Simulation summary

* nitrogen on the silicon site near the SiO2/silicon(001) interface, 2.9 Å into the Si from interface 2, at a site bonded to 4 Si: DFT-r2SCAN (remark: one site in one model; shallow levels aren't counted) ground-state charge state in the p-type limit (EF at the Si VBM) 0.00 e, most stable charge state for a Fermi level at the Si conduction-band edge -1 e
* interstitial Si near the interface of HfO2/SiO2 on Si(001), 2.2 Å into the amorphous SiO2 from interface 2, the first interface of SiO2 with HfO2, bonded to 4 O at charge +2, bonded to 2 O at charge 0: DFT-HSE06 (remark: one site in one model; shallow levels aren't counted; includes a wider rearrangement of the stack; the defect moves or rebonds away from this site; its depth differs with its charge) ground-state charge state in the p-type limit (EF at the Si VBM) 2 e, most stable charge state for a Fermi level at the Si conduction-band edge 0.00 e
* interstitial O near the interface of Si4O5N2 on Si(001), 2.7 Å into the amorphous Si4O5N2 from interface 1, bonded to 1 N + 1 Si at charge 0, bonded to 2 Si at charge -2: TASK (remark: one site in one model; shallow levels aren't counted) ground-state charge state in the p-type limit (EF at the Si VBM) -1 e, most stable charge state for a Fermi level at the Si conduction-band edge -2 e